First-principles data

At the binary-encounter-Bethe (BEB) theory on G0W0 levels//ωB97X-D3(BJ) level, gaseous GaMe2(AsH3) (name: (arsine)dimethylgallium) (remark: not checked against measurements) shows an electron energy at the peak of the ionisation cross section of 64 eV.
According to binary-encounter-Bethe (BEB) theory on G0W0 levels//ωB97X-D3(BJ), gaseous SiF2ClI (name: chlorodifluoroiodosilane) (remark: not checked against measurements) has an electron energy at the peak of the ionisation cross section of 75 eV.
According to binary-encounter-Bethe (BEB) theory on G0W0 levels//ωB97X-D3(BJ), gaseous Si(O)H (name: hydridooxosilicon) (remark: not checked against measurements) has an electron energy at the peak of the ionisation cross section of 73 eV.
At the binary-encounter-Bethe (BEB) theory on G0W0 levels//ωB97X-D3(BJ) level, gaseous GaMe(iBu) (name: isobutyl(methyl)gallium) (remark: not checked against measurements) shows an electron energy at the peak of the ionisation cross section of 70 eV.
According to binary-encounter-Bethe (BEB) theory on G0W0 levels//ωB97X-D3(BJ), gaseous GeH2(PH3) (name: dihydrido(phosphine)germanium) (remark: not checked against measurements) has an electron energy at the peak of the ionisation cross section of 54 eV.
According to binary-encounter-Bethe (BEB) theory on G0W0 levels//ωB97X-D3(BJ), gaseous SnH2Me2 (name: dihydridodimethyltin) (remark: not checked against measurements) has an electron energy at the peak of the ionisation cross section of 64 eV.
According to binary-encounter-Bethe (BEB) theory on G0W0 levels//ωB97X-D3(BJ), gaseous ZnMe2(NMe3) (name: dimethyl(trimethylamine)zinc) (remark: not checked against measurements) has an electron energy at the peak of the ionisation cross section of 78 eV.
At the binary-encounter-Bethe (BEB) theory on G0W0 levels//ωB97X-D3(BJ) level, gaseous Si(NHSiMe3) (name: (trimethylsilylamido)silicon) (remark: not checked against measurements) shows an electron energy at the peak of the ionisation cross section of 65 eV.
According to binary-encounter-Bethe (BEB) theory on G0W0 levels//ωB97X-D3(BJ), gaseous AlEt2Cl (name: chlorodiethylaluminium) (remark: not checked against measurements) has an electron energy at the peak of the ionisation cross section of 68 eV.
At the binary-encounter-Bethe (BEB) theory on G0W0 levels//ωB97X-D3(BJ) level, gaseous AlMe(NMe3) (name: methyl(trimethylamine)aluminium) (remark: not checked against measurements) shows an electron energy at the peak of the ionisation cross section of 64 eV.
According to binary-encounter-Bethe (BEB) theory on G0W0 levels//ωB97X-D3(BJ), gaseous GaMe3(NMe3) (name: trimethyl(trimethylamine)gallium) (remark: not checked against measurements) has an electron energy at the peak of the ionisation cross section of 74 eV.
According to binary-encounter-Bethe (BEB) theory on G0W0 levels//ωB97X-D3(BJ), gaseous GeF (name: fluorogermylidyne radical) (remark: not checked against measurements) has an electron energy at the peak of the ionisation cross section of 71 eV.
According to binary-encounter-Bethe (BEB) theory on G0W0 levels//ωB97X-D3(BJ), gaseous Al(nBu)Cl2 (name: butyldichloroaluminium) (remark: not checked against measurements) has an electron energy at the peak of the ionisation cross section of 70 eV.